formula, symmetry, system, method, remark, result
Zr6FeTeS, No. 174, -, DFT-LDA, -, D(E) averaged from about 0.4 eV below to about 0.4 eV above E_F 0.840 states/eV per atom; ΔH_mix relative to Zr6FeTe2 (P-62m) and Zr6FeS2 (P-62m) -0.300 meV atom⁻¹
Ga4AsBi3, No. 38, "substitutional Ge on the As site (GeAs), sublattice concentration 1/4", DFT (r2SCAN), -, D(E) averaged from about 0.4 eV below to about 0.4 eV above E_F 0.148 states/eV per atom
Ta3Ge4Si2, No. 21, -, rev-vdW-DF2, -, D(E) averaged from about 0.4 eV below to about 0.4 eV above E_F 0.323 states/eV per atom
ZrTi3N4, Pm-3m, "neutral Ti-on-Zr antisite, 32-atom cell", DFT-LDA, -, D(E) averaged from about 0.4 eV below to about 0.4 eV above E_F 0.427 states/eV per atom
PtCuAl4, No. 123, "neutral antisite Pt on the Cu sublattice (PtCu), calculated in a cell of 24 atoms", r²SCAN+rVV10, -, D(E) averaged from about 0.4 eV below to about 0.4 eV above E_F 0.346 states/eV per atom
TiPtSe4, No. 164, "neutral Se monovacancy (VSe) (next to 3 Ti), calculated in a cell of 24 atoms", rVV10, -, D(E) averaged from about 0.4 eV below to about 0.4 eV above E_F 0.452 states/eV per atom
WSiC2, No. 186, "neutral interstitial Si (Si_i), calculated in a cell of 32 atoms", DFT (PBE), -, D(E) averaged from about 0.4 eV below to about 0.4 eV above E_F 0.360 states/eV per atom
Y2AlSnSi2, P-1, -, DFT (PBEsol), -, D(E) averaged from about 0.4 eV below to about 0.4 eV above E_F 0.407 states/eV per atom
NbMoS4, No. 160, -, GFN1-xTB (tight binding), -, D(E) averaged from about 0.4 eV below to about 0.4 eV above E_F 0.478 states/eV per atom
SnO, -, "substitutional F on the O site (FO) in a sheet, doped with 25% fluorine", DFT (PBEsol), -, D(E) averaged from about 0.4 eV below to about 0.4 eV above E_F 0.401 states/eV per atom
La2Pd2ZnSn, No. 7, "neutral antisite Pd on the Sn sublattice (PdSn), calculated in a cell of 24 atoms", DFT (PBEsol), -, D(E) averaged from about 0.4 eV below to about 0.4 eV above E_F 0.673 states/eV per atom
LaAuGe, P63mc, -, DFT (PBE), -, D(E) averaged from about 0.4 eV below to about 0.4 eV above E_F 0.281 states/eV per atom
RuCo5Al6, P4/mmm, "Ir substituting for Co (site 1 of 3), 1 in 10", WC, -, D(E) averaged from about 0.4 eV below to about 0.4 eV above E_F 0.392 states/eV per atom
Ag2Cu3Se4, No. 215, -, DFT (PBEsol), -, D(E) averaged from about 0.4 eV below to about 0.4 eV above E_F 0.629 states/eV per atom
Fe2Co2PtNi7, No. 25, -, DFT (PBE), -, D(E) averaged from about 0.4 eV below to about 0.4 eV above E_F 0.978 states/eV per atom; spin polarisation of the electronic states near the Fermi level -55.89 %; largest local spin magnetic moment μ_spin 2.820 μB
CSi5, C2/m, "B substituting for Si (site 1 of 3), 10% B", vdW-DF-cx, -, D(E) averaged from about 0.4 eV below to about 0.4 eV above E_F 0.143 states/eV per atom
Ta2WNb3C3N3, No. 157, -, rev-vdW-DF2, -, D(E) averaged from about 0.4 eV below to about 0.4 eV above E_F 0.358 states/eV per atom
GeSb2Te4, No. 166, "neutral antisite Ge on the Sb sublattice (GeSb), calculated in a cell of 28 atoms", DFT (r2SCAN), "doubtful: the average over energy may be far from the value at the Fermi level itself, and can even change the other way", D(E) averaged from about 0.4 eV below to about 0.4 eV above E_F 0.388 states/eV per atom
Zr5CN4, No. 166, -, DFT (PBE), -, D(E) averaged from about 0.4 eV below to about 0.4 eV above E_F 0.286 states/eV per atom
HfZr2N3, Immm, "O substituting for N (site 1 of 2), 16.7% O", AM05, -, D(E) averaged from about 0.4 eV below to about 0.4 eV above E_F 0.345 states/eV per atom
WTi3Si2Ge2, No. 6, -, DFT (PBEsol), -, D(E) averaged from about 0.4 eV below to about 0.4 eV above E_F 0.600 states/eV per atom
Zr2CN, No. 166, -, r²SCAN+rVV10, -, D(E) averaged from about 0.4 eV below to about 0.4 eV above E_F 0.238 states/eV per atom
1T-TiSe2, -, "neutral interstitial O atom (O_i), calculated in a cell of 27 atoms", PBE+D3(BJ), -, D(E) averaged from about 0.4 eV below to about 0.4 eV above E_F 0.274 states/eV per atom
rutile-type RuO2, -, "neutral interstitial O (O_i), calculated in a cell of 24 atoms", vdW-DF-cx, -, D(E) averaged from about 0.4 eV below to about 0.4 eV above E_F 0.655 states/eV per atom